compound, space group, system, method, remark, result
InGaZnO4 in a low-density amorphous state at 5.53 g/cm³, -, "O atom (bonded to 3 In and 1 Zn; 3.44 Å from the defect) at an O vacancy holding one H (charge -1; as H on metal; the missing O was bonded to 1 Ga and 2 Zn; nearest metals Ga at 1.8 Å, Zn at 2.1 Å, Zn at 2.6 Å, In at 2.9 Å and Ga at 3.1 Å)", r2SCAN meta-GGA, "such values missed their lab check; a learned potential made the glass; the structure isn't a minimum in HSE06; it may ionize in a larger cell; metals trap two of the electrons, and in HSE06 such forms are almost never as stable as charge +1; includes a lasting rearrangement of the glass", quadrupole coupling C_Q of ¹⁷O 1.85 MHz; field-gradient asymmetry η 0.84
a-InGaZnO (In:Ga:Zn = 1:1:2), -, "Zn atom (bonded to 4 O at 1.91 to 2.03 Å), quenched sample no. 3, free of defects", HSE06 on r2SCAN geometries, such values missed their lab check; a learned potential made the glass, quadrupole coupling C_Q of ⁶⁷Zn 15.5 MHz
α-cristobalite SiO2 (101) with silanol number α_OH = 4.9 nm⁻² (single silanols), -, "surface O atom (bonded to Si, and to Hf of the adsorbate; 0.4 Å below the adsorbate-free surface's top heavy atom) beside the adsorbed product of the step Hf-O-H* + ZnEt2 → Hf-O-ZnEt* + C2H6 (earlier: HfCl4 binds at O-H and loses Cl as HCl, then H2O replaces the grafted group's Cl with OH, releasing HCl (three times)), at a coverage of 0.61/nm²", r2SCAN ΔSCF on r2SCAN+rVV10 geometries, "its lab check passed, but had no case like this; the product may have lower forms", "core-level O 1s binding energy (from the vacuum level of the adsorbate-free surface, calibrated to one measured line) 537.20 eV; core-level O 1s binding-energy shift (relative to the substrate's own line) -0.77 eV; initial-state part of the O 1s shift (relative to the substrate's own line) -0.24 eV; final-state (screening) part of the O 1s shift (relative to the substrate's own line) -0.53 eV"
decomposition of adsorbed SiI3CH3 to adsorbed CH3 and adsorbed SiI3 on the Mo(110) surface, -, -, r2SCAN+rVV10//rev-vdW-DF2, "the same calculation in rev-vdW-DF2 missed its lab check; it probably has a faster way to split; only an estimate, as no saddle converged; a reactant or product has no intact minimum", energy of the transition state relative to the gas-phase reactant -1.22 eV
Ru(acac)2(CO)2 adsorbed on Ru(0001) precovered with 1.9 acac per nm², -, "1.59 nm² cell, acac: acetylacetonate", optB88-vdW//rev-vdW-DF2, "a rough estimate, and no saddle", "energy to press the molecule through the layer, relative to the gas -0.06 eV"
Ta on Mo's site in free-standing monolayer MoS2 (2H) under 2% biaxial tension, -, -, HSE06 hybrid DFT, such values missed their lab check, transition level above valence band (+1/0) -0.25 eV; transition level below conduction band (+1/0) 2.00 eV; transition level relative to the vacuum level (+1/0) -6.52 eV; transition level above valence band (0/-1) 0.60 eV; transition level below conduction band (0/-1) 1.15 eV; transition level relative to the vacuum level (0/-1) -5.67 eV
gaseous InCl3(PH3), -, name: trichloro(phosphine)indium, B2GP-PLYP-D3(BJ)//ωB97X-D3(BJ), not checked against measurements, vertical ionization energy 10.80 eV; vertical electron affinity 0.37 eV; adiabatic electron affinity (the anion is in loosely held pieces) 1.77 eV; anion vertical detachment energy (the anion is in loosely held pieces) 3.57 eV
CH3CCHCCH2(ads) → CH2CCHCCH2(ads) + H(ads) on Al-terminated θ-phase CuAl2(001), -, -, rev-vdW-DF2, -, C-H distance in the transition state (breaking bond) 1.79 Å; magnitude of the transition state's imaginary frequency (rigid slab) 623 cm-1; net Bader charge on the adsorbate in the transition state -2.94 e; zero-point correction to the forward barrier -0.16 eV
gas-phase dissociative electron attachment e⁻ + TiF4(NMe3) → TiF3(NMe3)⁻ + F, -, -, r2SCAN-D4//ωB97X-D3(BJ), not checked against measurements; a ground state's spin is unsure, thermochemical threshold energy at 0 K 5.86 eV
free-standing (100) slab of tetragonal (P42/nmc) ZrO2 with 8 cation layers, -, "clean surfaces, biaxial strain ε = +1.5%, indices of the 3.6 × 3.6 × 5.2 Å bulk cell", PBEsol on r2SCAN+rVV10 geometries, not checked against measurements; it may have no barrier to the lower form; only metastable, "surface energy (mean of both faces, relative to the equally strained crystal) 1.59 J/m2; energy relative to the bulk monoclinic (P21/c) phase without strain 576.9 meV per cation; magnitude of the difference between its faces' vacuum levels 0.00 eV"
gas-phase dissociative electron attachment e⁻ + TiEtCl2 → TiEtCl⁻ (rearranged) + Cl, -, -, B2GP-PLYP-D3(BJ)//ωB97X-D3(BJ), not checked against measurements; a ground state's spin is unsure, thermochemical threshold energy at 0 K 4.25 eV
gaseous triethylarsine (AsEt3), -, "C atom (bonded to 2 H, C and As; one of 3 alike), single molecule in vacuum", r2SCAN ΔSCF on r2SCAN+rVV10 geometries, "its lab check passed, but lacked some of these elements", "core-level C 1s binding energy (from the vacuum level, calibrated to one measured line) 289.95 eV; core-level C 1s binding-energy shift (relative to C bonded to 4 H in gaseous CH4) -0.89 eV; initial-state part of the C 1s shift (relative to C bonded to 4 H in gaseous CH4) 0.56 eV; final-state (screening) part of the C 1s shift (relative to C bonded to 4 H in gaseous CH4) -1.45 eV"
MoSi2 (C11b structure) with Si replaced by Zn at the (112)[1-10] STGB, -, with 4.89 solute atoms per square nanometre, r2SCAN meta-GGA, -, "shortest Zn-Si distance 2.25 Å; shortest Zn-Mo distance 2.54 Å; Bader charge of the Zn solute -0.03 e; expansion normal to the boundary, relative to the clean one 0.05 Å"
single gas-phase pair of neutral C and Mo atoms, -, "pair energy minus the sum of the isolated-atom energies, lowest state found", scalar-relativistic r2SCAN, not checked against measurements, interaction energy (0.4 Å apart) 1002.1 eV; interaction energy (0.45 Å apart) 724.4 eV; interaction energy (0.5 Å apart) 537.2 eV; interaction energy (0.6 Å apart) 309.6 eV; interaction energy (0.7 Å apart) 180.6 eV; interaction energy (0.8 Å apart) 104.4 eV
short-circuited Pd(111)/wurtzite Al0.67Sc0.33N(0001)/Pd(111) capacitor, -, "single-domain ordered-alloy slab with 8 cation planes, minority cations forming zigzag chains, fcc palladium strained to fit the slab, atomically abrupt interfaces", RPBE on r2SCAN+rVV10 geometries, the same calculation in r2SCAN+rVV10 missed its lab check; includes any change in the interface's bonding, change in the electron barrier on polarization switching (pointing away from the electrode minus toward it) 0.25 eV
a-Si:H with 10 at.% H (H12Si108 model), -, "reaction Si-H + HF → Si-F + H2 of one molecule with one Si-H bond, at one 1.5 Å bond picked as typical, with the attacked Si bonded to H at 1.50, Si at 2.35, Si at 2.36 and Si at 2.36 Å, and the leaving H to 1 Si, with the molecule beside it, before it reacts", r2SCAN+rVV10, a learned potential made the glass, Bader charge of the attacked Si 0.68 e; Bader charge of the leaving H -0.63 e; Bader charge of the molecule's F -0.82 e; Bader charge of the transferred H 0.68 e
P21/c-phase ZrO2 with 3.12% of the cation sites taken by Gd and 1.56% of the anion sites taken by F, -, "zero stress, one Zr31GdO63F special quasirandom structure (SQS)", HSE06 on r2SCAN+rVV10 geometries, not checked against measurements; 4f levels left out, highest filled level relative to the polar Pca21 phase's (aligned at the anions) -0.01 eV; lowest empty level relative to the polar Pca21 phase's (aligned at the anions) -0.28 eV
oxygen interstitial defect in amorphous In-Ga-Zn oxide of metal composition In:Ga:Zn = 5:1:6, -, "site relaxing to a peroxide at q = 0, d(O–Zn) = 2.04 Å and d(O–In) = 2.22 Å on the first O, d(O–In) = 2.36, 2.44, 2.47 Å on the second", HSE06 hybrid DFT, "a learned potential made the glass; not checked against measurements, and a related check on crystals missed; the RPA puts such levels lower in energy; one site in one model; includes a lasting rearrangement of the glass", transition level below conduction band (0/-2) 0.77 eV
"process Si(O)H2(g) + e⁻ → Si(O)H⁺(g, rearranged) + H(g) + 2e⁻", -, -, r2SCAN-D4//ωB97X-D3(BJ), not checked against measurements, thermochemical threshold energy at 0 K 9.95 eV
AlClI3(ads) → AlClI2(ads) + I(ads) on NiAl(110) with mixed Al/Ni termination, -, -, harmonic transition-state theory on rev-vdW-DF2, this method missed its lab check on barriers; a pose with a barely broken bond is lower; the saddle has no imaginary mode on a rigid slab, "log10 of the backward rate constant in s⁻¹ (300 °C, per site at unit coverages) 11.6"
hydroxylated monoclinic HfO2(001) slab carrying 7.6 bridging OH groups per square nanometer, -, "band of the bend of OH bonded to two Hf (the 2nd highest in wavenumber of 3 such; one mode per cell) at the reacting site before the step O-H* + SiMe3(NMe2) → O-SiMe3* + HNMe2, computational cell 1.1 nm² in area", rev-vdW-DF2, not checked against measurements, "infrared intensity (per cell, field normal to the surface) 13 km/mol"
bare Rh(111) slab, -, "C atom (bonded to 3 H and C; 6.5 Å above the adsorbate-free surface's top heavy atom) of intact adsorbed Si(OEt)4, at a coverage of 1.01/nm²", RPBE ΔSCF on r2SCAN+rVV10 geometries, "not checked against measurements; the hole is probably overscreened in this small cell; a charge-transfer final state, so the main line may lie higher", "core-level C 1s binding-energy shift (relative to C bonded to 3 H and C in gaseous Si(OEt)4, after adding the adsorbate-free surface's work function) 1.05 eV"
formation of ZrF3(OH) and Zr(OH)4 from H2O and Zr(OH)3(OZrF3) in aqueous solution, -, "1 molar in pure water, molecules treated as undissociated, explicit solvent omitted", PBE0-D3(BJ)/SMD//B3LYP-D4, checked against only a few measurements, Gibbs energy of reaction at 25 °C 12.0 kJ/mol
gaseous VI⁺, -, "quartet, cation of: vanadium monoiodide", ωB97X-D3(BJ), -, Hirshfeld charge on the V atom 0.89 e; Hirshfeld charge on the I atom 0.11 e; Hirshfeld spin population on the V atom 3.06; Hirshfeld spin population on the I atom -0.06
cubic (B1) Al0.75Sc0.25N with 2.08% cation-site Zn and 2.08% anion-site O substitution, -, "zero stress, one Al35Sc12ZnN47O special quasirandom structure (SQS)", DFT-LDA, the same calculation in r2SCAN+rVV10 missed its lab check, energy relative to the wurtzite phase 64.3 meV per formula unit
"H2S at the mono-H-terminated Si(110) surface, one H per topmost Si", -, "adsorbed as the whole molecule, 0.80 per square nanometre", r2SCAN+rVV10, not checked against measurements, adsorption energy (negative if bound) -0.15 eV
acac(ads) + H2O(ads) → Hacac(ads) + OH(ads) on Pt(111), -, "Hacac: acetylacetone (enol), acac: acetylacetonate", RPBE//rev-vdW-DF2, the top lies below the separated reactants or products, activation barrier from the separately adsorbed reactants 0.35 eV
clean (110) facet of rutile-structured SnO2, -, "reaction Sn* + WCl6(g) → [1 W in Sn's place, with 2 Cl adsorbed]* + SnCl4(g) at a top Sn atom (originally bonded to 5 O), periodic surface cell, 1.29 nm² in area", RPBE//r2SCAN+rVV10, not checked against measurements; sensitive to the slab's thickness, reaction energy of the conversion -2.47 eV
"TiSi2(001) (Strukturbericht C54, clean surface)", -, "C atom (in C2H5; bonded to 3 H and C, and to Ti of the surface) of reacted GaEt3 (split into C4H10Ga (on Si and Ti) and C2H5 (on Si and Ti)), at a coverage of 0.64/nm²", r2SCAN on r2SCAN+rVV10 geometries, "the thin slab distorts; the surface is metastable, as it has a lower form; other products may be lower", "Bader charge of C (ground state) -0.09 e; Bader charge of C (with the core hole, counting its charge) -1.16 e; adsorbate's gain of Bader electrons with the core hole (which overstates the charge transfer) 0.44"
intermetallic ScCu2, I4/mmm, -, r2SCAN + Boltzmann transport, this method missed its lab check, "electron mean free path at 295 K, as ρλ over the phonon-limited resistivity (along a) 11.1 nm; electron mean free path at 295 K, as ρλ over the phonon-limited resistivity (along c) 11.0 nm; current-weighted electron mean free path at 295 K (along a) 11.9 nm; current-weighted electron mean free path at 295 K (along c) 11.8 nm"
"SiMe3Cl adsorbed on fluorinated rutile TiO2(110), with 5.2 terminal F and 5.2 bridging F per nm²", -, "adsorbed as the whole molecule, 0.87 per square nanometre", r2SCAN+rVV10, "the surface is metastable, as it has a lower form", net Bader charge on the adsorbate 0.04 e; vacuum level shift on adsorption -0.43 eV
WF(a) → W(a) + F(a) dissociation step on the Si-terminated (112) facet of tetragonal WSi2, -, -, harmonic transition-state theory on optB88-vdW//rev-vdW-DF2, the same calculation in rev-vdW-DF2 missed its lab check on barriers, "log10 of the forward rate constant in s⁻¹ (200 °C) 1.3; log10 of the forward rate constant in s⁻¹ (300 °C) 3.3; log10 of the forward rate constant in s⁻¹ (400 °C) 4.6; log10 of the backward rate constant in s⁻¹ (300 °C, per site at unit coverages) 7.7"